Within phonons alone in r²SCAN, at 300 K, TiSc₃B₈ [P6/mmm] (spin-orbit: if heavy) is found to have a phonon-limited resistivity at 300 K of 11.11 μΩ cm and a mean free path of electrons at 300 K in r2SCAN, with any correction for spin-orbit coupling of 12.6 nm. Within DFT-r2SCAN, NiYCa₂ [Cmcm] is found to have a magnetic moment of 0.00 μB/atom.